{"compound": "short-circuited Ti(0001)/Hf0.5Zr0.5O2(001)/Ti(0001) capacitor with a polar Pca2_1 film", "system": "8 cation planes thick, ordered alloy, hcp Ti strained to fit the film, abrupt single-domain model, polarization counted from cubic fluorite, at the interface that the polarization points away from", "method": "r2SCAN+rVV10", "remark": "not checked against measurements; the film became distorted at an interface", "surface density of contacts between the film's Zr and the electrode's Ti [per nm²]": 12.6, "minimum distance between Zr in the film and Ti in the electrode [angstrom]": 2.96, "mean contact distance between the film's zirconium and the electrode's titanium atoms [angstrom]": 3.35}
{"compound": "α-quartz GeO2", "space_group": "No. 152", "system": "H-vacancy pair (H(i)–V(Ge)), charge -1, C1 symmetry, local vibrational mode: the 4th highest of 5, in a phonon gap", "method": "r2SCAN", "remark": "its lab check passed, but had no case like this", "harmonic ¹⁶O → ¹⁸O isotope shift for the defect O atom [1/cm]": -21.0, "harmonic ¹⁶O → ¹⁸O isotope shift for an O atom 1.47 Å from the defect O atom [1/cm]": -6.5}
{"compound": "an extra Rh atom in amorphous TiO2", "system": "charge +1, Fermi level at mid-gap, mean over cells' lowest sites", "method": "HSE06 on r2SCAN geometries", "remark": "not checked against measurements; a learned potential made the glass", "solution energy relative to an isolated Rh atom [eV]": -4.26}
{"compound": "gas-phase oxygen transfer Rh(EtCp) + N2O → RhO(EtCp) + N2", "method": "PBE0-D3(BJ)//ωB97X-D3(BJ)", "remark": "the same calculation in ωB97M-V missed its lab check on activation energies; a far lower saddle may exist", "activation enthalpy at 298 K relative to the separated reactants on the triplet surface [kJ mol⁻¹]": -33.4}
{"compound": "near-interface oxygen vacancy in a-Al2O3/a-InGa3Zn2O8", "system": "0.7 Å into the amorphous Al2O3 from interface 1", "method": "HSE06", "remark": "one site in one model; one charge is only metastable; includes a wider rearrangement of the stack; an unsure charge correction; a lower structure may be missing; this method missed its lab check", "E(+2/+1) − EV, with EV of amorphous InGa3Zn2O8 [eV]": 5.12, "E(+2/0) − EV, with EV of amorphous InGa3Zn2O8 [eV]": 4.11}
{"compound": "clean CoSi2(111) with the surface stacking sequence Si/Co/Si", "system": "Al atom (bonded to 3 N, and to Co of the surface) of intact adsorbed Al(NMe2)3, coverage 0.91 per nm²", "method": "RPBE ΔSCF on r2SCAN+rVV10 geometries", "remark": "its lab check passed, but had no case like this; its calibration, in a metal, may not carry over", "BE(Al 2p3/2) relative to the Fermi edge with single-line experimental calibration [eV]": 73.25}
{"compound": "regular Si–N bond near the Si3N4/Al0.25Ga0.75N interface on the polar faces", "system": "1.1 Å into the amorphous Si3N4 from interface 2, the N face, (000-1), of Al0.25Ga0.75N against Si3N4, total charge 0, reaction: among the atoms of Si-N + a free H atom, a step that forms N-H", "method": "RPBE", "remark": "one path at one site in one model; a more direct path may be much lower; an end point may not be fully relaxed; more than one step, with one saddle converged; no saddle lies above both ends; not checked against measurements", "TS energy vs. the neutral site alone plus a free H atom [eV]": -0.06}
{"compound": "Al2Pt", "space_group": "No. 225", "system": "unsupported (110) film with a thickness of 1.88 nm, made, 9 atomic layers", "method": "r2SCAN", "density of states at the Fermi level [states/(eV atom)]": 0.399}
{"compound": "CH2CH2CO(a) → CHCH2CO(a) + H(a) on the Ir(100) facet", "method": "optB88-vdW//rev-vdW-DF2", "remark": "not checked against measurements", "reaction energy at infinite separation of the adsorbed species [eV]": -0.17}
{"compound": "a-In-Zn-O (cation ratio In:Zn = 1:5)", "system": "Zn atom (bonded to 4 O; 3.67 Å from the defect) at an O vacancy (charge 0; the missing O was bonded to 4 Zn; nearest metals Zn at 1.6 Å, Zn at 1.7 Å, Zn at 1.8 Å, Zn at 2.5 Å and In at 3.0 Å)", "method": "r2SCAN", "remark": "not checked against measurements; a learned potential made the glass; it may ionize in a larger cell; with the core hole its sign may differ", "initial-state ΔBE(Zn 1s) vs. the Zn mean in the defect-free film [eV]": -0.04, "initial-state zinc 1s core-electron binding energy minus that of the same atom without the defect [eV]": 0.12}
{"compound": "bare GaN(10-10) surface", "system": "C atom (in C6H16NSi; bonded to 3 H and C; C-C 1.54 Å; one of 3 alike) of reacted SiH3(NiPr2) (split into C6H16NSi (on Ga and N) and H (on Ga)), coverage 1.01 per nm²", "method": "r2SCAN on r2SCAN+rVV10 geometries", "remark": "other products may be lower", "ground-state partial charge on C from Bader analysis [e]": -0.01, "final-state Bader charge of C, including the core-hole charge [e]": -1.10, "Bader electron gain ΔN of the adsorbate in response to core ionization (overestimates the transferred charge)": 0.18, "difference between the highest and lowest initial-state C 1s shifts of like atoms [eV]": 0.09}
{"compound": "In2O3 (amorphous)", "system": "reaction In-O + HCl → In-Cl + H-O of one molecule with one In-O bond, at one 2.21 Å bond picked for a low transition state, with the attacked In bonded to 5 O, and the leaving O to 4 In at angles of 91°, 97° and 155° to the bond, in the product", "method": "r2SCAN+rVV10", "remark": "a learned potential made the glass; other bonds change too; the molecule falls apart with no barrier", "In–O distance for the scissile bond (attacked to departing atom) [angstrom]": 4.61, "r(In_attacked–Cl_molecule) [angstrom]": 2.68, "separation of the migrating hydrogen from the molecule-derived chlorine [angstrom]": 3.76, "d(O_leaving–H_transferred) [angstrom]": 0.98}